First-principles data

polar orthorhombic (Pca21) HfO2 with Bi on 12.5% of the cation sites and compensating vacancies on 3.12% of the O sites, stress-free, one quasi-random Hf28Bi4O62 cell, uniform polarization reversal with oxygen crossing the cation planes, through Pbcm
functional: HSE06 on r²SCAN+rVV10 geometries
remark: not checked against measurements
polarization switching barrier: 209.3 meV per formula unit

ordered Hf0.5Zr0.5O2 (space group Pc), (C_O + H_i) complex, polar orthorhombic phase, Hf and Zr in alternate (001) planes, charge -1, on the O site with 2 Hf at 2.12 to 2.24 Å and 2 Zr at 2.15 to 2.26 Å, atom: O with 2 Hf at 2.08 to 2.21 Å, 2 Zr at 2.19 to 2.33 Å and 1 C at 2.62 Å, 2.3 Å from the defect
functional: PBEsol ΔSCF on r²SCAN geometries
remark: such values missed their lab check
O 1s BE shift referenced to the same crystallographic site in the pristine host: -0.38 eV
O 1s XPS chemical shift vs. the mean of all oxygen sites in the defect-free crystal: -0.15 eV

gas-phase dissociation SeCl(OMe)⁻ → SeCl⁻ + OCH3
functional: ωB97M-V//ωB97X-D3(BJ)
remark: not checked against measurements
dissociation energy D_0: 1.55 eV

aqueous Si(OSiH3)2(OH)-OSiH3 + F⁻ reaction (Si–O cleavage, SiO2 cluster model), microsolvated by 3 extra waters, 1 mol/L etchant, associative route
functional: ωB97M-V/C-PCM//B3LYP-D4
remark: this method missed its lab check
activation free energy at 25 °C (largest rise from the reactants or any earlier minimum): 66.9 kJ mol⁻¹
log10(k_Eyring/s⁻¹) per bond at 25 °C with 1 mol/L etchant: 1.1

interstitial O in amorphous In-Ga oxide (In:Ga = 2:1), at a site where it rests at charge 0 as a peroxide ion, with O bonded to Ga at 1.98 Å, In at 2.30 Å, In at 2.32 Å, and O bonded to Ga at 2.13 Å, In at 2.13 Å
functional: DD-PBE0
remark: a learned potential made the glass; not checked against measurements, and a related check on crystals missed; a single hole may be bound too weakly; one site in one model
(0/−1) CTL below the CBM: 0.74 eV
(−1/−2) CTL below the CBM: 1.72 eV
(0/−1) CTL above the VBM: 2.41 eV
(−1/−2) CTL above the VBM: 1.43 eV

amorphous In-Ga-Zn-O (In:Ga:Zn = 4:1:1), O atom (bonded to 2 In and 1 Ga; to 2 In and 2 Ga without the defect; 2.37 Å from the defect) at interstitial H (charge +1; as a hydroxyl; nearest metals Ga at 2.4 Å, In at 2.7 Å, In at 2.7 Å, Ga at 2.9 Å and Ga at 3.1 Å)
functional: r2SCAN meta-GGA
remark: such values missed their lab check; a learned potential made the glass
¹⁷O quadrupole coupling C_Q (eQV_zz/h): 3.03 MHz
EFG tensor asymmetry: 0.70

low-density amorphous InGaZnO4 (5.53 g/cm³), O atom (neighbours Zn at 1.87 Å (which has 4 O), Zn at 1.89 Å (4 O), In at 2.12 Å (5 O); 2.62 Å from the defect) at interstitial H (charge 0; as H on metal; nearest metals Zn at 1.7 Å, In at 2.4 Å, Zn at 2.7 Å, Zn at 3.0 Å and Zn at 3.8 Å)
functional: LAK on r²SCAN geometries
remark: a learned potential made the glass; the structure isn't a minimum in HSE06; this form is never the stable one in HSE06
spin-up minus spin-down s-electron count in the atomic PAW sphere: 0.004 electrons
α minus β p-electron population in the atom's PAW sphere: 0.132 electrons

loss of one H atom from adsorbed CHC to the Ru(0001) surface, leaving C2* and H*, at a CO precoverage of 7.9 per nm², supercell area of 1.02 nm²
functional: harmonic transition-state theory on optB88-vdW//rev-vdW-DF2
remark: the same calculation in rev-vdW-DF2 missed its lab check on clean surfaces' barriers
decadic logarithm of the forward rate coefficient in s⁻¹ at 200 °C: -3.3
decadic logarithm of the forward rate coefficient in s⁻¹ at 300 °C: -0.4
decadic logarithm of the forward rate coefficient in s⁻¹ at 400 °C: 1.7
300 °C reverse rate constant per site at unit coverages, log10(k/s⁻¹): 5.8

adsorbed Mo cluster of size n = 3 on an isolated MoS2 monolayer with a 1/16 fraction of S vacancies in its top S plane, prior to any reaction with the substrate
functional: DFT (PBEsol)
remark: the same calculation in r2SCAN+rVV10 missed its lab check; rests on an intact structure that is metastable against reacting with the surface; the flat form isn't level
energy of the heaped or upright form less the flat-lying form: 0.69 eV

4H-CSi, (F_C + Vac_C) complex, 4H polytype, charge +2, spin 1/2, on the quasi-cubic site of C and the quasi-cubic site of C, about C1 symmetry, nucleus: Si with 2 C at 2.01 to 2.04 Å and 3 Si at 2.35 to 2.65 Å, 2.65 Å from the atom with the most spin
functional: HSE06 hybrid DFT
remark: the isotropic part lacks core polarization
²⁹Si Fermi contact term: 91.7 MHz
anisotropic ²⁹Si hyperfine constant b (A∥ = a + 2b): -9.33 MHz

the gas-phase reaction W((CH3)3CN)2(N(CH3)2)2 → W((CH3)3CN)(N(CH3)2)2 + (CH3)3CN
functional: ωB97M-V//PBE0-D3(BJ)
remark: not checked against measurements; a species has a lower, rearranged form
reaction enthalpy Δ_rH at T = 298 K: 503.7 kJ mol⁻¹

clean RuAl(110) surface, C atom (bonded to N and 3 C) of intact adsorbed tBuNH2, θ = 1.00 nm⁻²
functional: RPBE ΔSCF on r²SCAN+rVV10 geometries
remark: not checked against measurements; the hole is probably overscreened in this small cell
core-level C 1s binding-energy shift (relative to C bonded to N and 3 C in gaseous tBuNH2, after adding the adsorbate-free surface's work function): -0.30 eV

hydroxylated monoclinic HfO2(-111), with 2.3 terminal OH and 2.3 bridging OH per nm², reaction O-H* + SiMe3(NMe2) → O-SiMe3* + HNMe2 (SiMe3(NMe2) = (dimethylamino)trimethylsilane), 1.31 nm² cell, gas at 10 Pa
functional: transition-state theory on rev-vdW-DF2//r²SCAN+rVV10
remark: this method missed its lab check on sticking probabilities; the adsorbed and transition states count from slightly different forms of the surface; the reference surface relaxed to a lower form
Arrhenius activation energy E_a with the adsorbed state as initial state, T = 250 °C: 0.80 eV
log k (base 10, k in s⁻¹) for the surface reaction from the adsorbed state at 250 °C: 4.9

gaseous Mo(allyl)(CO)⁺, quintet, cation of: (allyl)(carbonyl)molybdenum
functional: PBE0-D3(BJ)//ωB97X-D3(BJ)
remark: the singlet is spin-contaminated, so the true gap may differ much; a ground state's spin is unsure
E(singlet) − E(quintet): 0.30 eV

argon–indium neutral-atom pair in isolation, pair energy minus the sum of the isolated-atom energies, lowest state found
functional: scalar-relativistic LDA
remark: not checked against measurements
interaction energy at a separation of 3.25 Å: -0.091 eV

silanol-terminated alpha-quartz SiO2 (0001) surface, 9.7 OH nm⁻², all geminal, etch step (*O)2Si(OH)2 + FNO(g) → (*O)2SiF(OH) + OH(NO)(g) (FNO replacing OH), 1.44 nm² supercell
functional: r²SCAN+rVV10
remark: this method missed its lab check on barriers; a lower path may exist
forward activation barrier starting from the adsorbed reactant: 0.55 eV
TS energy relative to separated reactants: 0.22 eV
energy barrier of the back reaction from the adsorbed products: 0.84 eV
overall barrier including desorption (largest rise from any state to a later one): 0.55 eV

gas-phase reaction Hf(CH3O)(MeCp)2(CH3) + SiH3NHSiH3 → Hf(N(SiH3)2)(CH3O)(MeCp)(CH3) + MeCpH, second reactant: a molecular model of an imide bridge; surface modeled: silicon nitride; MeCpH: 1-methylcyclopentadiene
functional: ωB97X-D3(BJ)
Δ‡S at 298 K and 1 bar (singlet PES, referenced to separated reactants): -209.7 J/(mol K)
zero-point energy correction to the activation enthalpy from separated reactants (singlet pathway): -7.7 kJ mol⁻¹

amorphous indium-zinc oxide (2:1 In:Zn), O atom (bonded to 3 In; 3.59 Å from the defect) at interstitial H (charge +1; as a hydroxyl; nearest metals In at 2.6 Å, Zn at 2.6 Å, In at 2.7 Å, In at 3.1 Å and In at 3.2 Å)
functional: HSE06 on r²SCAN geometries
remark: such values missed their lab check; a learned potential made the glass; includes a lasting rearrangement of the glass
¹⁷O quadrupole coupling C_Q (eQV_zz/h): 4.35 MHz

the gas-phase dissociative ionization e⁻ + Ir(acac)(C2H4) → Ir(C2H4)⁺ + acac + 2 e⁻, acac: acetylacetonato
functional: r²SCAN-D4//ωB97X-D3(BJ)
remark: not checked against measurements
0 K thermochemical threshold energy: 11.38 eV

a-Al2O3 (7.2 OH/nm²), reaction Mo(CO)6 → Mo(CO)5* + CO at a full inhibitor layer of ethanethiol (bound by EtSH + OH* → C2H5S* + H2O; 4.5 per nm²), less one molecule per cell,, surface cell area 1.11 nm², p = 10 Pa
functional: transition-state theory on ωB97M-V//r²SCAN+rVV10
remark: not checked against measurements; one patch of a glass that a learned potential made; the slab has a lower form; with estimated vibrations
log k (base 10, k in s⁻¹) for the surface reaction from the adsorbed state at 250 °C: -0.4

a free-standing (100) film of 2 cation layers cut from polar orthorhombic (Pca21) ZrO2, polar axis c, with 2 × (O replaced by 2 F) on each face per 26 Å² cell
functional: r²SCAN+rVV10
remark: not checked against measurements
fraction of the bulk polar displacement present at the slab centre, along the bulk polar direction: 104 %
magnitude of the in-plane cation off-centering relative to the anions at the slab center: 0.300 Å
magnitude of the cation off-centring relative to the anions, perpendicular to the surface, at the centre of the film: 0.000 Å

GaAs (space group F-43m), Cd on Ga's site at the antiphase boundary on (110), after sliding sideways from the ideal structure, charge -1
functional: HSE06 on r²SCAN geometries (VASP)
remark: not checked against measurements; the reference site may not be converged
segregation energy at the site closest to the fault plane (negative = bound): 0.295 eV
segregation energy at the lowest-energy site near the fault (negative = bound): -0.114 eV

lanthanum–platinum neutral-atom pair in isolation, pair energy minus the sum of the isolated-atom energies, lowest state found
functional: scalar-relativistic PBE0
remark: not checked against measurements; lacks spin-orbit coupling, which matters here
interaction energy at a separation of 2 Å: -3.988 eV
interaction energy at a separation of 2.2 Å: -5.556 eV

hexafluorobutadiene adsorbed on bare Ge(100), with buckled dimers (p(2×2)), coverage 0.78 per nm², intact
functional: HSE06-D3//r²SCAN+rVV10
remark: the same calculation in r2SCAN+rVV10 missed its lab check
E_ad (negative values indicate attraction to the surface): -2.02 eV